Within rev-vdW-DF2, Ru(C2H5)(CO)2 on the (0001) surface of ruthenium is found to have a net charge of the adsorbed species by Bader analysis of -0.35 e, a work-function difference between the surface with and without the adsorbate, one adsorbate per 1.02 nm² of -0.38 eV and an ω_max of the adsorbate (harmonic) of 3071 cm^-1.